At the DFT-PBEsol level, zinc-blende CdSe (space group F-43m) (+0.75% biaxial strain in the (111) plane) shows an E_strained − E_unstrained of 0.666 meV per atom and an average in-plane normal stress (+ tensile, − compressive) of 0.634 GPa.
According to PET-OMat-S (machine-learned potential), NZr (space group P63/mmc, #194) (-4.5% isotropic strain within the (0001) plane) has an E_strained − E_unstrained of 85.47 meV per atom and an average in-plane normal stress (+ tensile, − compressive) of -26.55 GPa.
At the DFT-PBEsol level, WO3 (space group Pm-3m) (+1.6% biaxial strain in the (001) plane) shows an E_strained − E_unstrained of 13.74 meV per atom and an average in-plane normal stress (+ tensile, − compressive) of 9.975 GPa.
According to DFT-PBEsol, ordered Sn0.5Ge0.5O2 (space group P-421m, #113) (applied [100]–[001] shear of +2.25%) has an E_strained − E_unstrained of 1.802 meV per atom and a tangential stress of 2.365 GPa.
According to DFT-PBE, Hf3N4O6Zr3 (space group Cm, #8) (uniaxial strain ∥ [010]: +2%) has an E_strained − E_unstrained of 3.748 meV per atom and a uniaxial tensile stress (negative in compression) of 4.343 GPa.
According to MACE-MPA-0 (machine-learned potential), HfO6Pb2Ti (space group P4mm, #99) (biaxially strained by +3% in the (001) plane, cell otherwise fixed) has an E_strained − E_unstrained of 22.87 meV per atom and an average in-plane normal stress (+ tensile, − compressive) of 8.180 GPa.
According to MACE-MPA-0 (machine-learned potential), B2FeNi (space group I-4m2, #119) (biaxially strained by -4.5% in the (110) plane, cell otherwise fixed) has an E_strained − E_unstrained of 66.94 meV per atom and an average in-plane normal stress (+ tensile, − compressive) of -37.76 GPa.
At the MACE-MPA-0 (machine-learned potential) level, Hf2O6PbSr (space group Pmm2, #25) (-1.5% isotropic strain within the (001) plane) shows an E_strained − E_unstrained of 5.854 meV per atom and an average in-plane normal stress (+ tensile, − compressive) of -4.270 GPa.